Computed values

Formula  Symmetry  Theory  Remark  Mixing energy relative to InAs and InSb in the F-43m structure [meV/atom]
In₄Sb₃As  P-43m  HSE  doubtful: it includes the strain energy of another functional's geometry  17.48